{"formula": "NaCl-type baria", "case": "+1% (110) biaxial strain", "lab value": "unstrained BaO (rocksalt, Fm-3m): band gap 4.0 eV", "xc": "AK13", "theoretical band gap [eV]": 3.52}